DFT results

DFT (PBEsol) gives BiNb₂O₈Y (#82) a mean electron mass of 1.64 electron masses.